Computed values

interstitial hydrogen in amorphous indium gallium zinc oxide (In:Ga:Zn = 2:3:1), 174-atom sample no. 3
functional: HISS
remark: a learned potential made the glass; not checked against measurements
transition level below conduction band (+1/-1, between each charge's most stable site, counting only the hydride at -1): -0.32 eV
transition level below conduction band (+1/-1, between each charge's most stable site): -0.06 eV